Simulation summary

| Crystal | System | Method | Remark | Result |
|---|---|---|---|---|
| fluorine-functionalized amorphous HfO2 at a coverage of 6.7 F/nm² | bis(cyclopentadienyl)ruthenium adsorbed, slab cell with a surface area of 1.19 nm² | transition-state theory on optB88-vdW//r2SCAN+rVV10 | not checked against measurements; one patch of a glass that a learned potential made; the slab has a lower form | activation energy for molecular desorption from the Arrhenius equation at 250 °C 1.02 eV; log10 of the first-order rate constant for molecular desorption in s⁻¹ at 150 °C 4.6; log10 of the first-order rate constant for molecular desorption in s⁻¹ at 250 °C 6.9; log10 of the first-order rate constant for molecular desorption in s⁻¹ at 350 °C 8.5; log10 of the first-order rate constant for molecular desorption in s⁻¹ at 450 °C 9.6 |
| clean W(110) surface | tetrakis(dimethylamido)hafnium adsorbed on a full inhibitor layer of (dimethylamino)dimethyl(octyl)silane (bound by SiMe2(nOct)(NMe2) → SiC11H26N* + CH3*; 1.3 per nm²), less one molecule per cell,, slab cell with a surface area of 1.48 nm² | transition-state theory on rev-vdW-DF2//r2SCAN+rVV10 | not checked against measurements; with estimated vibrations | activation energy for molecular desorption from the Arrhenius equation at 250 °C 0.89 eV; log10 of the first-order rate constant for molecular desorption in s⁻¹ at 150 °C 8.5; log10 of the first-order rate constant for molecular desorption in s⁻¹ at 250 °C 10.5; log10 of the first-order rate constant for molecular desorption in s⁻¹ at 350 °C 11.9 |
| Ru(0001)-(2×2)-O (0.25 ML, hcp sites) | (cyclopentadienyl)tris(dimethylamido)hafnium adsorbed, slab cell with a surface area of 1.01 nm² | transition-state theory on rev-vdW-DF2//r2SCAN+rVV10 | not checked against measurements; crowded by its periodic images; the adsorbed molecule has a nearly broken bond | activation energy for molecular desorption from the Arrhenius equation at 250 °C 1.83 eV; log10 of the first-order rate constant for molecular desorption in s⁻¹ at 150 °C 1.9; log10 of the first-order rate constant for molecular desorption in s⁻¹ at 250 °C 6.1; log10 of the first-order rate constant for molecular desorption in s⁻¹ at 350 °C 8.9; log10 of the first-order rate constant for molecular desorption in s⁻¹ at 450 °C 11.0 |
| fluorine-functionalized amorphous SiO2 at a coverage of 4.1 F/nm² | (1-ethyl-1,4-cyclohexadiene)(ethylbenzene)ruthenium adsorbed, slab cell with a surface area of 1.45 nm² | transition-state theory on rev-vdW-DF2//r2SCAN+rVV10 | not checked against measurements; crowded by its periodic images; one patch of a glass that a learned potential made; the slab has a lower form | activation energy for molecular desorption from the Arrhenius equation at 250 °C 0.62 eV; log10 of the first-order rate constant for molecular desorption in s⁻¹ at 150 °C 10.8; log10 of the first-order rate constant for molecular desorption in s⁻¹ at 250 °C 12.2 |